Calculated properties

[GGA-PBEsol] monoclinic Cu4ClI3 (#8): shortest Cl–neighbor distance in the first coordination shell = 2.329 Å, longest Cl bond length in the first coordination shell = 2.413 Å